At the hybrid DFT (HSE06) level, ZnGaAlSeS2Te [P1] shows a mean electron effective mass of 0.23 electron masses.
According to WC, Cu6MgAl [Fm-3m] has a volume of 12.5 Å³ per atom.
According to DFT (PBEsol), InAl2BAs4 [R3m] has a volume of 21.8 Å³ per atom.
At the SG4 level, Au2ZnGeS4 [I-42m] shows a formation energy of -0.17 eV per atom.
According to DFT (PBEsol), HfSnO4 [Pnc2] has a formation energy of -2.61 eV per atom.
According to BEEF-vdW, HfRu2In [Immm] has a density of states within about 0.4 eV of the Fermi level of 0.975 states/eV per atom.
According to AM05, CaMo2O4 [I41/amd] has a largest spin moment on one atom of 1.542 μB.
At the hybrid DFT (HSE06) level, BaAgP [P63/mmc] shows a calculated smallest direct gap of 1.149 eV.